Simulation summary

When interstitial H (charge +1; 1.9 Å into the amorphous HfO2 from the interface; nearest its centre are H at 0.0 Å, O at 1.0 Å and O at 1.9 Å) in a stack of HfO2 on Al2O3 (both amorphous) is calculated with PBEsol on HSE06 geometries (remark: atoms' shifts narrowly missed their lab check; one small model of the interface; includes a wider rearrangement of the stack), the defect-induced initial-state Hf 4f core-level shift for one atom 3.3 Å from the defect center is 0.24 eV, the initial-state Hf 4f BE shift due to the defect for the atom with the lower of 2 distinct values 3.4 Å from its center is 0.12 eV, the initial-state contribution to the defect-induced Hf 4f binding-energy shift ΔE_B of an individual atom 3.4 Å from the defect center (algebraically higher of 2 distinct shifts at that distance) is 0.22 eV and the defect-induced initial-state O 1s core-level shift for one atom 3.4 Å from the defect center is 0.50 eV.

When an O vacancy (charge +1; spin moment 1 μB; 3.2 Å into the amorphous HfO2 from the interface; nearest its centre are Hf at 2.1 Å, Hf at 2.2 Å and Hf at 2.4 Å) in a stack of HfO2 on (001)-oriented Si is calculated with PBEsol on HSE06 geometries (remark: atoms' shifts narrowly missed their lab check; one small model of the interface), the defect-induced initial-state Hf 4f core-level shift for one atom 2.1 Å from the defect center is 0.43 eV, the defect-induced initial-state Hf 4f core-level shift for one atom 2.2 Å from the defect center is 0.37 eV, the defect-induced initial-state Hf 4f core-level shift for one atom 2.4 Å from the defect center is 0.17 eV, the defect-induced initial-state O 1s core-level shift for one atom 2.5 Å from the defect center is 0.46 eV, the defect-induced initial-state O 1s core-level shift for one atom 2.6 Å from the defect center is 0.45 eV and the initial-state O 1s BE shift due to the defect for the atom with the lower of 2 distinct values 2.8 Å from its center is 0.19 eV.